LaZr2Pd9 (space group P4/mmm) by DFT-r2SCAN → electron-phonon resistivity at 300 K 7 micro-ohm cm
LuFe4B (space group P6/mmm, no. 191) by DFT-PBEsol → electron-phonon resistivity at 300 K 32 micro-ohm cm
LuAgSi (space group P-62m, no. 189) by DFT-r2SCAN → electron-phonon resistivity at 300 K 64 micro-ohm cm
Pt2Te3 (space group R-3m) by DFT-r2SCAN → electron-phonon resistivity at 300 K 27 micro-ohm cm